V2Sr3O8 [No. 166], biaxially strained by -3% in the (10-10) plane by DFT-r2SCAN -> E(ε) − E(0) 15.86 meV atom⁻¹, average in-plane stress (σxx + σyy)/2 (tensile > 0) -6.221 GPa
InTiSi [No. 63] by DFT-PBEsol -> bulk resistivity at room temperature 23.2 μΩ·cm
HgLiN [No. 160] by DFT-PBEsol -> density of electronic states g(E) within roughly 0.2 eV on either side of the Fermi level 0.254 states/eV per atom
Pt3Ir3Nb2 [No. 69] by DFT-HSE06 -> computed band-gap energy 0.00 eV